amorphous InGaZnO4 of low density (5.53 g/cm³), O atom (bonded to 3 In and 1 Zn; 3.16 Å from the defect) at interstitial H (charge -1; as a hydroxyl; nearest metals Zn at 2.3 Å, In at 2.5 Å, In at 2.6 Å, In at 3.0 Å and Ga at 3.5 Å); DFT (r2SCAN) (remark: such values missed their lab check; a learned potential made the glass; metals trap two of the electrons, and in HSE06 such forms are almost never as stable as charge +1; includes a lasting rearrangement of the glass); quadrupole coupling C_Q of ¹⁷O: 1.92 MHz; field-gradient asymmetry η: 0.44